Simulation summary

At the DFT-r2SCAN level, glassy Si36O48N16 (remark: a learned potential made the glass) shows a dielectric constant κ (static) of 4.73.
According to r²SCAN with HSE06's shift, amorphous Si69La21Al10 oxynitride with 50% N (remark: a learned potential made the glass) has a refractive index at 633 nm of 1.896.
According to DFT-r2SCAN, glassy Si24.4K11.6P2.7O61.3 (remark: a learned potential made the glass) has a dielectric constant κ (static) of 5.17.
According to r²SCAN with HSE06's shift, amorphous Si10As5Te50S35 (remark: a learned potential made the glass) has a refractive index at 1550 nm of 3.540.
At the DFT-r2SCAN level, melt-quenched amorphous iron-cobalt-silicon-boron (39 at.% Fe, 31 at.% Co, 10 at.% Si and 20 at.% B) (remark: a learned potential made the glass) shows a gravimetric density of 7.344 g/cc, an average coordination number Z of 12.2, a bond length (mean) of 2.444 Å and a ΔE_f of -0.0597 eV/atom.
According to DFT-r2SCAN, amorphous Si61Mg39 oxynitride with 15% N (remark: a learned potential made the glass) has a dielectric constant κ (static) of 6.65.
According to a learned potential, glassy As2Se3 has a specific mass of 4.254 g/cc, an atomic density of 33.12 atoms/nm³ and a MCN of 2.407.
According to DFT-r2SCAN, glassy Zn32.7Ge11.5O55.8 (remark: a learned potential made the glass) has a dielectric constant κ (static) of 11.1.
According to r²SCAN with HSE06's shift, glassy Si33.6Mg1.8O56.3N8.4 (remark: a learned potential made the glass) has a calculated optical band gap (Tauc) of 6.53 eV and a refractive index at 633 nm of 1.556.
According to r²SCAN+rVV10, glassy Ta14.9Hf8.1La4.7Nb3.4O68.9 (remark: a learned potential made the glass) has a gravimetric density of 7.596 g/cc, a Young's modulus of 100 GPa, an average cation coordination of 6.20, a bond length (mean) of 2.113 Å and a ΔE_f of -3.30 eV/atom.
At the DFT-r2SCAN level, amorphous Si79Al13B8 oxide (remark: a learned potential made the glass) shows a dielectric constant κ (static) of 3.98.
According to r²SCAN with HSE06's shift, amorphous B66Si29H5 at 2.212 g/cm³ (remark: a learned potential made the glass; this method failed a lab check: refractive index) has a refractive index at 633 nm of 3.427.
At the DFT-r2SCAN level, glassy SiN:H (30 at.% Si, 20 at.% N and 50 at.% H, ρ = 1.970 g/cm³) (remark: a learned potential made the glass) shows a dielectric constant κ (static) of 5.81.
At the DFT-r2SCAN level, melt-quenched amorphous titanium-aluminum-copper-magnesium (55 at.% Ti, 26 at.% Al, 12 at.% Cu and 7 at.% Mg) (remark: a learned potential made the glass) shows a gravimetric density of 4.308 g/cc, an average coordination number Z of 12.2, a bond length (mean) of 2.846 Å and a ΔE_f of -0.0924 eV/atom.
At the DFT-HSE06 level, glassy germanium-arsenic-selenium (29 at.% Ge, 24 at.% As and 47 at.% Se) (remark: a learned potential made the glass) shows a calculated electronic gap not counting tail states of 1.89 eV.
At the r²SCAN+rVV10 level, glassy Zn26W7.9Ge5.5O60.6 (remark: a learned potential made the glass) shows a gravimetric density of 5.762 g/cc, a Young's modulus of 67.7 GPa, an average cation coordination of 4.47, a bond length (mean) of 1.924 Å and a ΔE_f of -1.83 eV/atom.